Computed values

| crystal | symmetry | case | theory | remark | formation energy [eV] |
|---|---|---|---|---|---|
| CdZn5Te6 | R3, #146 | neutral Te-site vacancy (V_Te) (site 3 of 4), 24-atom cell, chemical potentials of the pure elements | LDA | doubtful: it includes the strain energy of another functional's geometry | 3.39 |
| Na2PdH4 | I4/mmm, #139 | neutral Pd-site vacancy (V_Pd), 28-atom cell, chemical potentials of the pure elements | SCAN | doubtful: it includes the strain energy of another functional's geometry | 2.26 |